First-principles data

Q: What does LAK on r2SCAN geometries give for a Ga atom (with a share of the trapped electrons; neighbours O at 1.84, 1.87 and 1.88 Å; nearest metal In at 2.63 Å; 5.1 Å from the defect) at interstitial H (charge -1; as a hydroxyl; nearest metals Zn at 2.3 Å, Ga at 2.3 Å, In at 2.6 Å, Ga at 2.7 Å and Ga at 3.2 Å) in amorphous InGaZnO₄ (remark: such values missed their lab check; a learned potential made the glass; it may ionize in a larger cell; metals trap two of the electrons, and in HSE06 such forms are almost never as stable as charge +1; includes a lasting rearrangement of the glass; the sign means little, as η is near 1)?
A: The NQCC C_Q for Ga-71 is 8.2 MHz and the electric field gradient asymmetry parameter is 0.91.